compound  system  theory  remark  result
vacuum-separated HfO2 (001) slab containing 6 cation planes and constructed from the non-centrosymmetric orthorhombic structure (space group Pca2_1)  1 HF added per 26 Å² cell on each of the two surfaces, polar c axis, (+) and (−) faces those of the as-cut slab  LDA on r2SCAN+rVV10 geometries  not checked against measurements; the film left that phase as it relaxed, and what it became depends on the search; rough, as the bare film leaves this phase  energy change from the bare film (per HF taken up, negative if favorable) -2.787 eV
freestanding (110)-oriented tetragonal ZrO2 (P42/nmc) thin film with a thickness of 6 cation layers  hkl in the 3.6 × 3.6 × 5.2 Å cell setting, 1 HCl/26 Å² adsorbed on each face  HSE06 on r2SCAN+rVV10 geometries  not checked against measurements; the bare film is only metastable; it may have no barrier to the lower form; only metastable  energy change from the bare film (per HCl taken up, negative if favorable) -1.613 eV